First-principles data

MACE-MPA-0 (machine-learned potential) predicts that tetragonal CaRuPtSi₂ (I-4m2, No. 119) (remark: without LO-TO splitting) has a top optical phonon of 366 cm-1.
MACE-MPA-0 (machine-learned potential) predicts that trigonal ordered Cd₀.₅Hg₀.₅Se₀.₂₅Te₀.₇₅ (P3m1, No. 156) has a shear modulus (Hill average) of 12.18 GPa, a Young's modulus (Hill average) of 32.72 GPa, an elastic constant C11 of 53.61 GPa, an elastic constant C12 of 31.25 GPa, an elastic constant C13 of 21.09 GPa and an elastic constant C33 of 58.27 GPa.
HISS gives AgCuGa2Se4 (I-4) (at 6 GPa) (remark: without LO-TO splitting) a top optical phonon of 292 cm-1.
DFT-r2SCAN gives monoclinic ordered Ga₀.₅Al₀.₂₅In₀.₂₅P (Cm, No. 8) a mean distance from Al to its 4 nearest neighbours of 2.449 Å and a mean distance from In to its 4 nearest neighbours of 2.553 Å.
optB88-vdW gives triclinic CsSiS₃ (P-1, No. 2) (uniaxially strained by -0.75% along [100]) a computed band gap of 2.23 eV.
DFT-r2SCAN predicts that In3GaP3Sb (Pmm2) has a lattice constant a of 4.198 Å, a lattice constant b of 8.457 Å, a lattice constant c of 5.922 Å, a density of 4.966 g/cm³ and a mean distance to the nearest neighbour of 2.514 Å.
DFT-r2SCAN gives TaNbAsSb (Imm2) a volume of 19.4 Å³/atom.
DFT-r2SCAN predicts that rhombohedral CaMnSi₂O₆ (R-3, No. 148) (uniaxially strained by -2% along [11-20]) has a computed band gap of 1.67 eV.